Computed values

Crystal  System  Method  Elastic strain energy [meV/atom]  σ_uniaxial (tensile > 0) [GPa]
fluorite ThO2  -0.75% uniaxial strain along [111]  r2SCAN  0.578  -1.563
A15 Ta3Sn  -0.5% uniaxial strain along [111]  PET-OMAD-S (machine-learned potential)  0.120  -0.500